First-principles data

Task: estimate the transition-state theory on ωB97M-V//r²SCAN+rVV10 result for Mo(CO)6 adsorbed on a full inhibitor layer of bis(dimethylamino)dimethylsilane (bound by SiMe2(NMe2)2 + H* → SiC4H12N* + C2H7N; 2.1 per nm²) on amorphous SiO2 with 4.1 OH per 100 Å² of surface (1.45 nm² surface unit cell) (remark: not checked against measurements; one patch of a glass that a learned potential made; the slab has a lower form; with estimated vibrations).
Answer: Arrhenius activation energy of molecular desorption (250 °C) 0.50 eV, log10 of the rate constant of molecular desorption in s⁻¹ (150 °C) 10.5, log10 of the rate constant of molecular desorption in s⁻¹ (250 °C) 11.7 and log10 of the rate constant of molecular desorption in s⁻¹ (350 °C) 12.4